First-principles data

optB88-vdW//rev-vdW-DF2 predicts that the decomposition of surface-bound CH4 to surface-bound CH3 and hydrogen adatom on Cu(111) (remark: not checked against measurements) has a reaction energy for separately adsorbed reactants and products of 0.86 eV.
r2SCAN+rVV10 predicts that the reaction Mo(PhEt)2 → C16H19Mo* + H* (by C-H scission; Mo(PhEt)2 = bis(ethylbenzene)molybdenum) at a full inhibitor layer of acetylacetone (enol) (bound by Hacac → C5H7O2* + ½ H2; 2.7 per nm²) on bare (110) face of tungsten (1.48 nm² surface unit cell) (remark: not checked against measurements) has a reaction energy with the products still adsorbed, referenced to the separated reactants of 0.62 eV.
optB88-vdW//rev-vdW-DF2 predicts that the elementary step SiH2Cl2* + * → SiH2Cl* + Cl* on tetragonal WSi2(112) with Si termination (remark: not checked against measurements) has a reaction energy for separately adsorbed reactants and products of -1.26 eV.
RPBE//rev-vdW-DF2 predicts that the loss of F from Al(CH3CH(CH2)CH3)F* forming Al(CH3CH(CH2)CH3)* and F* over RuAl(100) (Al-terminated) (remark: this method puts whole depositions too far uphill) has a reaction energy for separately adsorbed reactants and products of 0.57 eV.
rev-vdW-DF2 gives the reaction Ru(tmm)(CO)3* → Ru(tmm)(CO)2* + CO* on Ru(0001) (tmm: trimethylenemethane) (remark: this method puts whole depositions too far uphill) a reaction energy for separately adsorbed reactants and products of -0.79 eV.
r2SCAN+rVV10//rev-vdW-DF2 gives the reaction Rh(hfac)(CO)2* + O* → Rh(CO)2* + CF3C(O)2CHC(CF3)O* on Rh(111) (hfac: hexafluoroacetylacetonate) (remark: this method puts whole depositions too far uphill; the slab's lower magnetic state isn't used) a reaction energy for separately adsorbed reactants and products of 0.96 eV.
RPBE//rev-vdW-DF2 predicts that CH3Cl_ad → CH3_ad + Cl_ad on Al-terminated γ-TiAl (110) (remark: not checked against measurements) has a reaction energy for separately adsorbed reactants and products of -1.20 eV.
RPBE//rev-vdW-DF2 predicts that the reaction MoCl5* + Si* → MoCl4* + SiCl* on the Mo(110) surface (remark: this method puts whole depositions too far uphill) has a reaction energy for separately adsorbed reactants and products of -0.85 eV.
rev-vdW-DF2 gives the decomposition of surface-bound CNC(CH3)NCHO to surface-bound CNC(CH3)NCO and hydrogen adatom on Ir(111) (remark: not checked against measurements) a reaction energy for separately adsorbed reactants and products of -0.24 eV.
r2SCAN+rVV10//rev-vdW-DF2 gives the reaction SiBr* → Br* + Si* on Si-terminated NbSi2(10-12) (remark: not checked against measurements) a reaction energy for separately adsorbed reactants and products of -0.18 eV.
r2SCAN+rVV10//rev-vdW-DF2 gives the RuCl(CO)* → Ru(CO)* + Cl* step on ruthenium/silicon-terminated CsCl-type RuSi(110) (remark: this method puts whole depositions too far uphill) a reaction energy for separately adsorbed reactants and products of 0.90 eV.
r2SCAN on r2SCAN+rVV10 geometries predicts that the reaction Si-H + NH3 → Si-NH2 + H2 of one molecule with one Si-H bond in hydrogenated amorphous silicon carbide (SiC:H) with 42% H (modelled as Si40C44H60) (at one 1.48 Å bond picked as typical, with the attacked Si bonded to 1 H, 1 C and 2 Si, and the leaving H to 1 Si) (remark: the same calculation in r2SCAN+rVV10 missed its lab check on reaction energies; the glass is a bond-switching model) has a final-state energy relative to the free reactant molecule and pristine glass (by-product in the gas phase, negative if exoergic) of 0.45 eV.
RPBE//rev-vdW-DF2 predicts that the reaction star-C4* → CCC* + C* on Al/Ir-terminated IrAl(110) (star-C4: three bare carbon atoms around a fourth) (remark: not checked against measurements) has a reaction energy for separately adsorbed reactants and products of -0.62 eV.
HSE06-D3(BJ)//r2SCAN+rVV10 predicts that the etch step *TiF2 + HF(g) → *TiF2-F + H (on 1 F) (HF splitting its H-F bond) on fluorinated anatase TiO2(101), with 5.2 terminal F and 5.2 bridging F per nm² (1.16 nm² supercell) (remark: not checked against measurements; other bonds change too; the product isn't quite the equation's) has a reaction energy ΔEr (product relative to isolated reactants) of -0.16 eV.
rev-vdW-DF2//r2SCAN+rVV10 gives the reaction [C5H4N]* + MoCl5 → Cl* + [C5H4N]MoCl4* at a full inhibitor layer of pyridine (bound by pyridine → C5H4N* + ½ H2; 4.5 per nm²), less one molecule per cell, on clean (100)-oriented TiN surface (1.78 nm² surface unit cell) (remark: not checked against measurements; in the adsorbed product the ligand only bridges to the surface; other bonds change too) a reaction energy with the products still adsorbed, referenced to the separated reactants of -1.36 eV.
rev-vdW-DF2//r2SCAN+rVV10 predicts that the etch step (*Si)2(*SiF)CF + F2(g) → (*Si)(*SiF)CF2 + *SiF (F2 breaking the C-Si back bond; C in place of the reacting Si atom) on (2×1) Si(100) with one fluorine atom chemisorbed on each atom of the surface dimers (1.18 nm² supercell) (remark: not checked against measurements) has a reaction energy ΔEr (product relative to isolated reactants) of -5.20 eV.
RPBE//r2SCAN+rVV10 gives the etch step Br2(g) → Br (held as an anion, near the surface but with no covalent bond to it) + Br (on 3 Mo) (Br2 breaking its Br-Br bond) on monolayer MoS2, with one top S in 16 missing (1.40 nm² supercell) (remark: not checked against measurements) a reaction energy ΔEr (product relative to isolated reactants) of -0.86 eV.
RPBE//rev-vdW-DF2 gives the reaction cyclo[C(CCH3)CCHCHCH]* → cyclo[CCCHCHCH]* + CH3C* on Si-terminated CoSi2(111) (remark: not checked against measurements) a reaction energy for separately adsorbed reactants and products of 0.74 eV.
HSE06-D3(BJ)//r2SCAN+rVV10 gives the reaction Cl* + H* → HCl(g) (recombinative desorption) with one atom from each of two neighbouring top atoms that aren't dimerised (GeH-Cl and GeH-H) on otherwise H-covered Si(001)-2×1, with its top three layers of Ge (surface cell area 2.36 nm²) (remark: not checked against measurements) an E_rxn to fully separated products of 0.52 eV, a reaction energy ΔE before by-product desorption, products adsorbed of 0.33 eV and an energy needed to release the adsorbed product into the gas phase of 0.19 eV.
r2SCAN+rVV10//rev-vdW-DF2 gives the reaction cyclo[C(CCH2)CCHCHCH]* → cyclo[C(C)CCHCHCH]* + CH2* on Ni/Si-terminated NiSi(111) (remark: not checked against measurements; the surface itself rearranges) a reaction energy for separately adsorbed reactants and products of -0.21 eV.
RPBE//rev-vdW-DF2 predicts that the reaction C2* → 2 C* on Si-terminated C54-TiSi2(111) (remark: not checked against measurements; the surface itself rearranges) has a reaction energy for separately adsorbed reactants and products of -0.47 eV.
RPBE//rev-vdW-DF2 gives the reaction BC* → B* + C* on Si-terminated MnP-type RhSi(011) (axes b < a < c) (remark: not checked against measurements) a reaction energy for separately adsorbed reactants and products of 1.01 eV.
r2SCAN+rVV10//rev-vdW-DF2 predicts that the surface reaction SiCl2F* → SiClF* + Cl* on the Si-terminated PtSi(011) surface (axes b < a < c) (remark: not checked against measurements) has a reaction energy for separately adsorbed reactants and products of -0.31 eV.
optB88-vdW//rev-vdW-DF2 gives SiHF2(ads) → SiHF(ads) + F(ads) on tetragonal MoSi2(110) (Mo/Si termination) (remark: not checked against measurements) a reaction energy for separately adsorbed reactants and products of 0.35 eV.
HSE06-D3(BJ)//r2SCAN+rVV10 gives the reaction C4H10O3P* + H2O → BuPO3H2 + OH* at a full inhibitor layer of butylphosphonic acid (bound by BuPO3H2 + OH* → PC4H10O3* + H2O; 4.5 per nm²) on hydroxylated m-ZrO2(-111) with 4.5 × 10¹⁴ bridging OH/cm² (1.33 nm² surface unit cell) (remark: r2SCAN+rVV10 missed its lab check on layers' densities and losses; the reference surface relaxed to a lower form) a reaction energy with the products still adsorbed, referenced to the separated reactants of 0.46 eV.
optB88-vdW//rev-vdW-DF2 gives the reaction Al(N(CH3)2)2* → Al(N(CH3)2)* + N(CH3)2* on Al-terminated Al3Ti(110) (remark: this method puts whole depositions too far uphill) a reaction energy for separately adsorbed reactants and products of 0.63 eV.
rev-vdW-DF2//r2SCAN+rVV10 predicts that the reaction Ru(C5H5)* + H2 → RuH* + CpH on amorphous Si3N4 with 4.3 NH2 and 4.3 NH per nm², carrying the product of N-H* + RuCp2 → N-Ru(C5H5)* + CpH (1.16 nm² surface unit cell) (remark: not checked against measurements; its edge-sharing tetrahedra may be unusually reactive; one patch of a glass that a learned potential made; the reference surface relaxed to a lower form; the slab has a lower form; the surface rearranged as it relaxed) has a reaction energy from the separated reactants to the separated products of 2.90 eV.
HSE06-D3(BJ)//r2SCAN+rVV10 predicts that the reaction O-H* + MoO2Cl2 → O-MoO2Cl* + HCl at a full inhibitor layer of acetic acid (bound by AcOH + OH* → C2H3O2* + H2O; 3.4 per nm²), less one molecule per cell, on amorphous WO3 with 4.1 OH per nm² (a model of tungsten's native oxide) (1.46 nm² cell) (remark: not checked against measurements; a structure isn't fully relaxed; one patch of a glass that a learned potential made) has a reaction energy from the separated reactants to the separated products of -0.03 eV.
r2SCAN+rVV10 predicts that the reaction Ru(chd)(CO)3 → Ru(chd)(CO)2* + CO (Ru(chd)(CO)3 = tricarbonyl(1,3-cyclohexadiene)ruthenium) at a full inhibitor layer of (dimethylamino)trimethylsilane (bound by SiMe3(NMe2) + H* → SiC3H9* + C2H7N; 2.8 per nm²), less one molecule per cell, on a-SiO2 (4.1 OH/nm²) (1.45 nm² surface unit cell) (remark: not checked against measurements; a product has no bond to the surface, and might desorb; one patch of a glass that a learned potential made; the slab has a lower form) has a reaction energy with the products still adsorbed, referenced to the separated reactants of 0.88 eV and a reaction energy from the separated reactants to the separated products of 1.11 eV.